Calculated properties

[PET-MAD-S 1.6 (machine-learned potential)] TaNbO5 [P2/m], V substituting for Ta, 1 in 4: energy of substitution = 2.72 eV
[rev-vdW-DF2] Hf5ZrN6 [P-6m2, No. 187]: average DOS within approximately ±0.4 eV of the Fermi level = 0.230 states/eV per atom
[r2SCAN+D3(BJ)] GeSSe [P3m1, No. 156], free-standing 2D crystal, 1 layer thick: calculated VBM–CBM gap = 0.32 eV
[PBE+D3] alpha-quartz SiO2, (0001) surface, 7.4 Å thick: ionization potential = 8.54 eV; vs experimental value: SiO2 (amorphous): ionisation energy = 9.4 eV
[HSE06@PBE] lonsdaleite (C), (0001) surface, d_slab = 6.2 Å, hydrogen termination: ionization potential = 4.09 eV
[GGA-PBE] Sn3H, free-standing 2D crystal (remark: doubtful): average DOS within approximately ±0.2 eV of the Fermi level = 0.015 states/eV per atom
[LDA] TaNbC2 [P-6m2, No. 187], neutral V_Nb center, 32-atom supercell: average nearest-neighbor outward relaxation at the defect site = 0.036 angstrom, maximum host-atom displacement Δr_max = 0.100 angstrom
[GGA-PBEsol] rock-salt YBi: a = 6.238 angstrom; vs experimental value: a = 6.256 Å (NaCl type)
[GGA-PBE] Pd2Ni3 [I4/mmm, No. 139], neutral V_Ni center (next to 4 Ni and 8 Pd), 25-atom supercell: average DOS within approximately ±0.4 eV of the Fermi level = 1.491 states/eV per atom, spin polarization ratio near the Fermi energy = -61.44 %, net spin magnetic moment per cell = 12.77 μB, largest local magnetic moment (spin contribution) = 0.795 μB
[GGA-PBEsol] In4AlP4As [Cm, No. 8], neutral Al_In center (site 3 of 4), 30-atom supercell: calculated width of the largest electronic gap close to EF = 0.552 eV, calculated energy gap between occupied and unoccupied states = 0.552 eV
[LDA] CdHgS2 [P3m1, No. 156], (11-20) surface, 8.4 Å thick: calculated minimum direct energy gap = 1.454 eV
[GGA-PBEsol] LiCoPO4 [I-4], (100) surface, 9.5 Å film: electron affinity χ = 5.28 eV
[GGA-PBEsol] VTiO4 [Cmmm, No. 65], (010) surface, 6.5 Å thick: WF = 5.17 eV
[GGA-PBEsol] FeCo2Ni3 [C2/m, No. 12], (100) surface, 8.0 Å thick: average nearest-neighbor distance = 2.411 angstrom, extent of the slab's atomic coordinates along the surface normal = 6.078 angstrom, shortest interatomic distance d_min = 2.400 angstrom
[PET-MAD-S 1.6 (machine-learned potential)] PtAuSn4 [R-3m, No. 166], Ga_Sn center (10-fold site), sublattice concentration 1/16: energy of substitution = -0.18 eV
[PBE+D3(BJ)] Ge2CO2 [I-4m2, No. 119], free-standing 2D crystal, 5-layer (remark: doubtful): harmonic average of the effective mass of holes over crystal directions = 0.515 m_e